First-principles data

| Compound | Space group | Case | experimental value | Functional | Remark | Result |
|---|---|---|---|---|---|---|
| MoWS2Se2 | Pm | -1.5% biaxial strain in the (001) plane | - | PBE+D3(BJ) | - | harmonic mean of the directional hole effective masses 0.930 m_0; E(ε) − E(0) 7.115 meV atom⁻¹; mean in-plane stress σ_∥ (positive = tensile) -4.036 GPa |
| β-SnS | Cmcm | +2.4% uniaxial strain along [001] | unstrained SnS (orthorhombic, Pnma): hole mass = 0.95 m_e (density-of-states) | revPBE | - | harmonic mean of the directional hole effective masses 0.138 m_0 |
| InS | - | ultrathin sheet, +1.5% uniaxial strain in its plane, at right angles to a shortest lattice vector | - | LDA | doubtful | harmonic mean of the directional hole effective masses 3.200 m_0 |
| NaI | Fm-3m | -0.5% biaxial strain in the (111) plane | - | PBEsol | - | harmonic mean of the directional hole effective masses 0.734 m_0; E(ε) − E(0) 0.146 meV atom⁻¹; mean in-plane stress σ_∥ (positive = tensile) -0.136 GPa |
| GaIn3Se3S | - | ultrathin sheet, -2.4% biaxial strain in its plane | - | PBE | doubtful | harmonic mean of the directional hole effective masses 4.928 m_0 |
| NbTaLiKO6 | R3 | - | - | PW91 | - | harmonic mean of the directional hole effective masses 1.536 m_0 |
| AlLuO3 | R3c | on the lattice of InAlO3 | - | r2SCAN | - | harmonic mean of the directional hole effective masses 1.775 m_0 |
| ZrHfSi2O8 | I-4m2 | -1.6% uniaxial strain along [100] | - | PBEsol | - | harmonic mean of the directional hole effective masses 2.198 m_0; E(ε) − E(0) 3.565 meV atom⁻¹; uniaxial tensile stress (negative in compression) -6.334 GPa |